| crystal | space group | case | functional | remark | ΔE_sub [eV] |
|---|---|---|---|---|---|
| MoReSn2S8 | P1 | In substituting for Sn (site 1 of 2), 1 in 6 | PET-MAD-S 1.6 (machine-learned potential) | doubtful: it includes the strain energy of another functional's geometry | -0.3 |
| Ce5Si3 | I4/mcm, no. 140 | Sn(Si) (10-fold site), on 1 of 12 sublattice sites | r2SCAN | doubtful: it includes the strain energy of another functional's geometry | 0.1 |
| Pd2In3 | P-3m1, no. 164 | Y(Pd), on 1 of 18 sublattice sites | PET-MAD-S 1.6 (machine-learned potential) | - | 2.0 |
| V2W | I4/mmm, no. 139 | Cr(V), on 1 of 18 sublattice sites | PET-OMat-S (machine-learned potential) | - | 0.0 |
| Hf2CuAs4 | P-4m2, no. 115 | Ni(Cu), on 1 of 4 sublattice sites | r2SCAN+rVV10 | doubtful: it includes the strain energy of another functional's geometry | -0.5 |
| SrSi6 | Cmcm, no. 63 | Ni(Si) (site 2 of 3), on 1 of 36 sublattice sites | WC | doubtful: it includes the strain energy of another functional's geometry | -1.0 |
| CaSnO3 | Pnma | Nb substituting for Sn, 1 in 8 | HSE06 | doubtful: it includes the strain energy of another functional's geometry | -2.3 |
| Pt7Cu | Fm-3m, no. 225 | Bi(Cu), on 1 of 4 sublattice sites | PBEsol | doubtful | 0.4 |